Calculated properties

Formula	Space group	System	Method	Remark	Result
the reaction SiBr3I* → SiBr3* + I* on Si/Ti-terminated C54-TiSi2(131) (axes a < b < c)	-	-	optB88-vdW//rev-vdW-DF2	the same calculation in rev-vdW-DF2 missed its lab check; an adsorbate has partly split; it probably has a faster way to split; no saddle, as the path falls straight to the products; the top lies below the separated reactants or products	ΔE_max of the proposed path vs. adsorbed reactant -0.08 eV
4H-SiC	P63mc	C on Si's site next to vanadium (V, which isn't a vacancy) on Si's site, 4H polytype, charge +1, Cs symmetry, local vibrational mode: the 2nd highest of 6 found about its light atoms, mostly of atoms other than the defect's C, in a phonon gap	HSE06 at r2SCAN's lattice	its lab check passed, but had no case like this; the defect has a further local mode, which wasn't calculated	harmonic wavenumber ν̃ 731 1/cm